Simulation summary

compound, symmetry, theory, remark, result
Ba2 In4 Pd1 Rh1, Amm2, r2SCAN meta-GGA, -, DOS(E_F) 0.45 per eV per atom
F1 O1 Rh1, Pmmn, HSE06 hybrid DFT, -, calculated minimum direct band gap 2.11 eV; calculated E_gap with SO coupling 2.13 eV
Al2 Co1 Mn1 Pt2 Ti2, P4̄m2, r2SCAN + SOC, -, magnetic anisotropy constant K -0.89 MJ/m³; magnetic anisotropy ΔE -0.61 meV per magnetic atom
Ag3 Si1 Y2, Fmmm, r2SCAN meta-GGA, -, optical absorption per unit volume of a small spherical particle in water between 400 and 700 nm 29 μm²/μm³; optical absorption per unit volume of a small spherical particle in water between 700 and 1350 nm 5.5 μm²/μm³
Ca2 La3, R3̄m, r2SCAN meta-GGA, -, imaginary part of the interband dielectric function at 0.5 eV 73; imaginary part of the interband dielectric function at 0.75 eV 48; imaginary part of the interband dielectric function at 1 eV 41; imaginary part of the interband dielectric function at 1.25 eV 36; imaginary part of the interband dielectric function at 1.5 eV 25; imaginary part of the interband dielectric function at 2 eV 15
Ag1 Pd1 Sc2, P4/mmm, r2SCAN meta-GGA, -, ⟨V_Bader⟩(Sc) 11.5 Å³; ⟨V_Bader⟩(Pd) 26.1 Å³; ⟨V_Bader⟩(Ag) 26.5 Å³
K2 Np1 O8 P2, P3̄, r2SCAN+U, -, magnetic moment per atom 0.2 Bohr magnetons per atom
Au1 Br1 Fr2, R3̄m, r2SCAN+rVV10 shifted to the HSE06 gap, -, static index of refraction (electronic only) 1.91; optical permittivity ε_opt 3.64; index of refraction at 589 nm 2.00; Δn(λ → ∞) 0.002; birefringence at 589 nm 0.007; reciprocal dispersive power 12
La7Bi3N2, I4/mmm, r2SCAN+rVV10, -, shear modulus G 31.6 GPa; E-modulus 81.4 GPa; Poisson coefficient 0.29; calculated density 7.88 g/cm3; bulk modulus 64.1 GPa; Ranganathan–Ostoja-Starzewski anisotropy index 0.32
In1 Rh7, Fm3̄m, r2SCAN meta-GGA, "metallic, and in good metals electrons carry most of the heat", ratio of bulk modulus to shear modulus 1.97; speed of sound (longitudinal) 5.87 km/s; sound velocity v_T (shear mode) 3.23 km/s; average sound velocity 3.60 km/s; Debye temperature T_D 441 K; minimum phonon thermal conductivity 1.2 W m-1 K-1
Co1 Ga4 Ir2, R3̄m, r2SCAN meta-GGA, -, per-atom electron population of the occupied Ga(4p) states 2.1; occupied Ga 4p band centre relative to E_F -4.42 eV
As1 P1 Y2, P4/mmm, r2SCAN meta-GGA, -, Re(ε) at 633 nm 8.1; imaginary part of the dielectric function at 633 nm 10
Au6 Ba2 Ge1, P3̄m1, r2SCAN meta-GGA, -, ⟨V_Bader⟩(Ba) 23.8 Å³; ⟨V_Bader⟩(Au) 24.2 Å³; ⟨V_Bader⟩(Ge) 18.5 Å³
Cs2 Gd2 S3 Se1, P3m1, r2SCAN+rVV10, -, Gd–S nearest-neighbor distance 2.80 Å; Gd–Se nearest-neighbor distance 2.89 Å; Cs–S nearest-neighbor distance 3.47 Å
Am1 Cr1 O1 S2, C2/m, r2SCAN shifted to the HSE06 gap, -, refractive index at 589 nm for light polarized at 8° to a 3.21; refractive index at 589 nm nearly normal to the ab plane 3.45; real part of the refractive index for E ∥ b at 589 nm 3.69
Ag1 Ca2 Ga4 Pt3, P4̄m2, r2SCAN meta-GGA, -, hyperbolic spectral bandwidth Δ(ħω) 0.00 eV; ⟨ε_2^inter⟩ (800–2500 nm) 47
Ag1 Al1 Ge1 Te4, I4̄, r2SCAN+rVV10, -, electric field gradient V_zz at Ag 1.71 ×10²¹ V/m²; asymmetry parameter of the electric field gradient at Ag 0.00; electric field gradient V_zz at Al 0.66 ×10²¹ V/m²; asymmetry parameter of the electric field gradient at Al 0.00; magnitude of the Al quadrupole coupling constant 2.36 MHz; max. NQR freq. (Al) 0.707 MHz
Hf4 Rh1 Ru3, I4/mmm, r2SCAN meta-GGA, -, Re(ε) at 633 nm 3.2; imaginary part of the dielectric function at 633 nm 18
Nb3O7F, Pnma, r2SCAN + SOC, -, spin splitting ΔE_VB 0.00 meV; linear spin-splitting coefficient for holes 0.00 eV Å; spin splitting Δ_CB 0.00 meV; conduction-band spin-splitting constant α 0.00 eV Å
K1 Li1 Te3 Ti1, P2₁/m, r2SCAN+rVV10, -, calculated minimum direct band gap 0.14 eV; calculated E_gap with SO coupling 0.00 eV
Ba2 Bi6 Rh1, P3̄m1, r2SCAN+rVV10, -, bulk modulus B_0 47 GPa
Ag5 Ge2 Sr1, Immm, r2SCAN meta-GGA, -, Sr 4d partial density of states at the Fermi level per eV per Sr atom 0.39; Ag 4d partial density of states at the Fermi level per eV per Ag atom 0.060; Ge 4s partial density of states at the Fermi level per eV per Ge atom 0.038; Ge 4p partial density of states at the Fermi level per eV per Ge atom 0.57
C₁₂H₁₈N₄O₆U, P1̄, r2SCAN+rVV10, -, bulk modulus B_0 15 GPa
Zr4Ni3Pd, Pmm2, r2SCAN meta-GGA, -, ⟨V_Bader⟩(Zr) 14.7 Å³; ⟨V_Bader⟩(Ni) 18.9 Å³; ⟨V_Bader⟩(Pd) 22.4 Å³
C₁₃H₉ClN₂O₂S, P1̄, r2SCAN + SOC, -, spin splitting ΔE_VB 0.00 meV; linear spin-splitting coefficient for holes 0.00 eV Å; spin splitting Δ_CB 0.00 meV; conduction-band spin-splitting constant α 0.00 eV Å
Co1 O4 P1, Cmcm, r2SCAN+U, -, bulk modulus B_0 103 GPa
Ag1 Cu1 O8 Re2, C2/m, r2SCAN+rVV10, -, mean net atomic charge of Ag from Bader analysis 0.72 e; mean net atomic charge of Cu from Bader analysis 1.07 e; mean net atomic charge of Re from Bader analysis 2.87 e; mean net atomic charge of O from Bader analysis -0.94 e
Ag1 Au1 Se2, C2/m, HSE06 hybrid DFT, -, calculated E_g 0.0 eV
Sn3 V12 Zn1, Pmmm, r2SCAN meta-GGA, -, per-atom electron population of the occupied Sn(5p) states 3.3; occupied Sn 5p band centre relative to E_F -3.46 eV
C₁₄H₁₇BrN₂, P2₁, r2SCAN+rVV10 shifted to the HSE06 gap, -, real part of the refractive index for E ∥ b at 589 nm 1.68; principal refractive index at 589 nm (axis inclined 35° to c) 1.79; refractive index at 589 nm for light polarized at 41° to a 1.86
Ac3 Al2 Mo1 O9, P3̄m1, r2SCAN+U, -, per-atom electron population of the occupied Al(3p) states 0.6; occupied Al 3p band center relative to the valence band maximum -5.50 eV; per-atom electron population of the occupied Ac(6d) states 1.0; occupied Ac 6d band center relative to the valence band maximum -4.30 eV; per-atom electron population of the occupied Ac(5f) states 0.4; occupied Ac 5f band center relative to the valence band maximum -3.85 eV
H12 Li4 N6 Zn1, C222₁, r2SCAN meta-GGA, -, ratio of bulk modulus to shear modulus 1.38; speed of sound (longitudinal) 5.11 km/s; sound velocity v_T (shear mode) 3.10 km/s; average sound velocity 3.43 km/s; Debye temperature T_D 507 K; minimum phonon thermal conductivity 1.6 W m-1 K-1